Computed values

Crystal	Symmetry	Theory	Result
Sr2MnAsO6	I4/m	r2SCAN+U	hole effective mass mh* in the (001) plane 1.6 mₑ; c-axis hole effective mass 0.51 mₑ
Rb3LaAc2O6	C2/m	DFT-r2SCAN	mh* (5° from a) 1.3 mₑ; hole effective mass along the b axis 1.4 mₑ; hole effective mass at 5 degrees from the direction perpendicular to the ab plane 2.3 mₑ
orthorhombic Rb2RhSe2	Immm, orthorhombic	r2SCAN+rVV10	effective mass of holes in the a direction 0.99 mₑ; hole effective mass along the b axis 12 mₑ; c-axis hole effective mass 33 mₑ
monoclinic Rb2HgF5	C2/c, monoclinic	DFT-r2SCAN	c-axis hole effective mass 0.73 mₑ
V(PO4)F	C2/c	r2SCAN+U	effective hole mass along a direction tilted 30° from the normal to the b–c plane 16 mₑ
KVBr3	P63/mmc	r2SCAN+U+rVV10	hole effective mass mh* in the (001) plane 6.9 mₑ; c-axis hole effective mass 4.7 mₑ
monoclinic Sr2HfS4	P2_1/m, monoclinic	r2SCAN+rVV10	hole effective mass along the b axis 0.54 mₑ; hole effective mass mh* at 8° to the [10−1] axis 3.1 mₑ; hole effective mass mh* at 18° to the [101] axis 4.7 mₑ
trigonal RaPbSn	P3m1, trigonal	DFT-r2SCAN	hole effective mass mh* in the (001) plane 0.076 mₑ; c-axis hole effective mass 0.23 mₑ
orthorhombic Rb3InSb2	Ibam, orthorhombic	r2SCAN+rVV10	c-axis hole effective mass 1.2 mₑ; effective mass of holes in the a direction 1.5 mₑ; hole effective mass along the b axis 7.1 mₑ
orthorhombic C6H4CrErNO6	P2_12_12_1, orthorhombic	r2SCAN+rVV10	effective mass of holes in the a direction 14 mₑ; hole effective mass along the b axis 14 mₑ; c-axis hole effective mass 16 mₑ
CsRbNiH6	P3m1	r2SCAN+rVV10	hole effective mass mh* in the (001) plane 6.0 mₑ; c-axis hole effective mass 5.0 mₑ
triclinic CaCrAmO4	P-1, triclinic	r2SCAN+U	hole effective mass mh* at 3° to the [1−10] axis 20 mₑ; hole effective mass mh* at 7° to the [110] axis 35 mₑ
tetragonal BiOCl	P4/nmm	r2SCAN+rVV10	hole effective mass mh* in the (001) plane 0.79 mₑ; c-axis hole effective mass 6.4 mₑ
Sc2CrF8	C2/m	r2SCAN+U	hole effective mass mh* at 24° to the [101] axis 2.5 mₑ; hole effective mass along the b axis 3.1 mₑ
monoclinic Hg2SeBrCl	C2/m, monoclinic	r2SCAN+rVV10	hole effective mass along the b axis 1.1 mₑ; mh* (2° from a) 2.3 mₑ; hole effective mass at 2 degrees from the direction perpendicular to the ab plane 13 mₑ
orthorhombic FrMnAlF6	Imma, orthorhombic	r2SCAN+U	hole effective mass along the b axis 18 mₑ
monoclinic C3H12GaP	P2_1/m, monoclinic	r2SCAN+rVV10	c-axis hole effective mass 0.65 mₑ; effective mass of holes normal to the (100) plane 8.2 mₑ; hole effective mass along the b axis 16 mₑ
tetragonal Ag5BiF8	I-4m2, tetragonal	DFT-r2SCAN	hole effective mass mh* in the (001) plane 9.4 mₑ; c-axis hole effective mass 8.0 mₑ
C24H18Cu2I2N4O3	C2	r2SCAN+rVV10	hole effective mass along the b axis 0.52 mₑ
monoclinic C13H23BN2	P2_1, monoclinic	r2SCAN+rVV10	hole effective mass along the b axis 8.1 mₑ; mh* (4° from a) 11 mₑ
monoclinic LaAu2O4	C2/c, monoclinic	DFT-r2SCAN	hole effective mass at 7 degrees from the direction perpendicular to the ab plane 5.8 mₑ; hole effective mass along the b axis 6.7 mₑ; mh* (7° from a) 40 mₑ
monoclinic Tl2AgPu3O12	C2/m, monoclinic	DFT-r2SCAN	hole effective mass mh* at 18° to the [10−1] axis 2.4 mₑ; hole effective mass mh* at 14° to the [101] axis 6.6 mₑ; hole effective mass along the b axis 7.6 mₑ
monoclinic C7H3BaNO4	C2/c, monoclinic	r2SCAN+rVV10	mh* (4° from a) 9.2 mₑ; hole effective mass along the b axis 14 mₑ
TiOS	P21/m	r2SCAN+rVV10	hole effective mass along the b axis 0.22 mₑ; effective mass of holes in the a direction 0.51 mₑ; out-of-plane hole effective mass (⊥ ab) 36 mₑ